Calculated properties

Formula & Space group & Case & Method & Calculated largest energy gap near the Fermi level [eV] & Calculated E$_{gap}$ (HOMO-LUMO) [eV] \\
\hline
HgMg$_{2}$S$_{3}$ & Fdd2 & cadmium incorporated on the mercury sublattice, 12.5% Cd doping & hybrid DFT (HSE06) & 2.817 & 2.817 \\